Simulation summary

ωB97M-V without VV10//ωB97X-D3(BJ) run on gaseous ZnH(OH), name: hydrido(hydroxo)zinc finished: μ = 1.49 D
PBEsol run on α-cristobalite SiO2(101) with 4.9 single silanols per nm², band of the O-H stretch of OH bonded to Hf (one mode per cell) at the reacting site after the step O-HfCl3* + H2O → O-HfCl2(OH)* + HCl (earlier: HfCl4 binds at O-H and loses Cl as HCl), 1.6 nm² cell (remark: not checked against measurements; the product may have lower forms) finished: surface-normal component of the infrared intensity per cell = 24 km/mol
harmonic transition-state theory on r2SCAN+rVV10//rev-vdW-DF2 run on PF₃(ads) → PF₂(ads) + F(ads) on Al-terminated RuAl(100) (remark: the same calculation in rev-vdW-DF2 missed its lab check on barriers; the saddle has no imaginary mode on a rigid slab) finished: log10 of the reverse rate constant in s⁻¹ at 300 °C, per site at unit coverages = 7.5, base-10 logarithm of the reactive sticking coefficient at 300 °C = 0.0
r2SCAN run on amorphous InGaZnO4 of low density (4.75 g/cm³), In atom (bonded to 5 O; 3.70 Å from the defect) at an O vacancy holding one H (charge -1; as H on metal; the missing O was bonded to 1 In, 1 Ga and 1 Zn; nearest metals In at 1.7 Å, Zn at 1.8 Å, Ga at 2.3 Å, In at 3.7 Å and In at 4.2 Å) (remark: such values missed their lab check, which had only other elements; a learned potential made the glass; metals trap two of the electrons, and in HSE06 such forms are almost never as stable as charge +1; the sign means little, as η is near 1) finished: C_Q(¹¹⁵In) = -208 MHz, EFG asymmetry parameter η = 0.90
ωB97M-V/SMD//B3LYP-D4 run on hydrolytic cleavage of the silicon–nitrogen bond of the SiCN model compound Si(CH₃)(NH₂)₂-NHSiH₃ by H₃O⁺ in aqueous acid, extra explicit waters: 3, etchant: 1 M, mechanism: associative (remark: this method missed its lab check; probably overstates the barrier, as another protonated group would leave first; ωB97M-V's Si-N barriers are far below those from measured etch rates) finished: gas-phase electronic contribution to ΔG‡ at 25 °C = 73.7 kJ mol⁻¹, contribution of implicit solvation to the free energy of activation at 25 °C = 2.4 kJ mol⁻¹, zero-point correction to the Gibbs free energy barrier at 25 °C = -9.9 kJ mol⁻¹, thermal enthalpy contribution to ΔG‡ at 25 °C = -5.9 kJ mol⁻¹, entropic contribution (−TΔS‡) to the Gibbs free energy of activation at 25 °C = 12.5 kJ mol⁻¹
LAK on r2SCAN geometries run on amorphous Ga-Zn oxide (Ga:Zn = 1:2), O atom (bonded to 4 Zn; 3.58 Å from the defect) at an O vacancy (charge 0; the missing O was bonded to 2 Ga and 1 Zn; nearest metals Ga at 1.6 Å, Ga at 1.6 Å, Zn at 2.9 Å, Zn at 3.4 Å and Zn at 3.4 Å) (remark: such values missed their lab check; a learned potential made the glass; includes a lasting rearrangement of the glass) finished: C_Q(¹⁷O) = -1.67 MHz
HSE06 on r2SCAN+rVV10 geometries run on wz-GaN:Zn,Ti with 16.7% Zn and 16.7% Ti as percentages of all cation sites, zero stress, single Ga₃₂Zn₈Ti₈N₄₈ SQS, lowest-energy unconstrained switching path found, 48 f.u. reversed (remark: not checked against measurements) finished: ferroelectric switching barrier = 96.2 meV per formula unit
harmonic transition-state theory on RPBE//rev-vdW-DF2 run on the reaction (CH3)3CNH2* + O* → CH3C(CH2)(CH3)NH2* + OH* on Mo(110) finished: log₁₀(k1/s⁻¹), forward step, per site with θ = 1 for each adsorbed reactant, T = 200 °C = -5.4, log₁₀(k1/s⁻¹), forward step, per site with θ = 1 for each adsorbed reactant, T = 300 °C = -2.4, log₁₀(k1/s⁻¹), forward step, per site with θ = 1 for each adsorbed reactant, T = 400 °C = -0.3, log10 of the reverse rate constant in s⁻¹ at 300 °C, per site at unit coverages = 5.7
HISS run on hydrogen interstitial defect in amorphous In-Ga-Zn oxide of metal composition In:Ga:Zn = 3:2:1, 174-atom model no. 6, EF = E_CBM, chemical potential from ½H₂ (remark: a learned potential made the glass; not checked against measurements) finished: formation energy of the energetically most favourable site, charge +1 = -1.02 eV, defect formation energy at the lowest-energy site (q = -1, only the hydride counted for q = -1) = 0.53 eV, lowest formation energy over all sites for a hydroxyl next to two trapped electrons at charge -1 = 0.00 eV
LAK on r2SCAN geometries run on a-In–Ga–Zn–O with cation ratio In:Ga:Zn = 2:3:1, O atom (bonded to 1 In, 1 Ga and 2 Zn at 1.88 to 2.33 Å), no defects, quench #2 (remark: such values missed their lab check; a learned potential made the glass) finished: C_Q(¹⁷O) = 2.30 MHz
r2SCAN run on diffusion of the Ni self-interstitial along the coincidence interface of Si-terminated NiSi2(111) with Si-terminated 3C-SiC(111), matched at 9:13 surface cells, rotated by 13.9°, SiC strained by 2.9% and 2.9% (remark: this method missed its lab check; an idealized interface; the defect's lowest form includes an antisite, and might come apart) finished: [-101] migration barrier = 2.22 eV, [1-21] migration barrier = 2.22 eV
HSE06 ΔSCF on r2SCAN+rVV10 geometries run on MgO with a hydroxylated (111) face carrying bridging OH at an areal density of 13.1 nm⁻², S atom (in CH3O3S; bonded to 3 O and C) of the adsorbed product of the step OH* + MeSO3H → O3SMe* + H2O, θ = 1.09 nm⁻² (remark: not checked against measurements; the product may have lower forms) finished: S 2p3/2 binding energy shift with respect to S bound to 3 O and one C in gaseous methanesulfonic acid = -3.24 eV
rev-vdW-DF2 run on interstitial O in the subsurface of Si-terminated C54-TiSi₂(111), axes a < b < c, the most weakly bound atom of an adsorbed layer of 4.4 O atoms/nm² (3 per cell), with the others left on the surface, most stable site 2.15 to 4.3 Å deep (remark: the clean surface is partly reconstructed) finished: maximum host-atom displacement induced by all O atoms in the cell = 1.01 Å, elastic energy stored in the cell's host lattice by all its oxygen atoms = 2.17 eV
r2SCAN+rVV10 run on Nb single atom on pristine 1T-phase PtSe₂ monolayer, free-standing (remark: this method missed its lab check) finished: adsorption energy at the most stable site, relative to the isolated atom (positive = bound) = 5.93 eV, relative energy of the deepest site (zero: Nb atom in its bulk) = 0.83 eV
r2SCAN run on monoclinic hafnium oxide in P2₁/c, pair made of a substitutional Sc impurity at the Hf site and a substitutional Si impurity at the Hf site, charge -1, C1 symmetry, local vibrational mode: the highest of 2, mainly a stretch of O-Si (remark: its lab check passed, but had no case like this) finished: harmonic vibrational frequency = 967 1/cm, harmonic frequency with the defect's ²⁸Si replaced by ³⁰Si = 961 1/cm, harmonic vibrational frequency with ¹⁸O substituted for ¹⁶O at an O site 1.63 Å from the defect Si atom = 927 1/cm
r2SCAN-D4//ωB97X-D3(BJ) run on gas-phase abstraction pathway from SiH₂I₂ + H to SiHI₂ + H₂ (remark: the same calculation in ωB97M-V missed its lab check on activation energies) finished: activation enthalpy ΔH‡ at 298 K for the doublet pathway from isolated reactants = -15.1 kJ mol⁻¹